{"formula": "clean InP(111)A-(2×2) surface", "case": "reaction Sb(CH3)3(g) → Sb(CH3)2* + CH3* (dissociative adsorption; Sb(CH3)2 goes to the P atom and CH3 to the In atom) at two bonded surface atoms (bare In and bare P), in-plane supercell area 1.80 nm²", "xc": "r2SCAN+rVV10", "length of the new Sb-P bond in the product [Å]": 2.59, "length of the new C-In bond in the product [Å]": 2.19}